{"formula": "an O vacancy near the interface of SiO2 on Si(110)", "case": "3.5 Å into the amorphous SiO2 from interface 1, at a site bonded to 2 Si", "xc": "TASK", "remark": "one site in one model; one charge is only metastable; the same calculation in HSE06 missed its lab check", "defect level (+1/0) above EV of silicon [eV]": -2.11}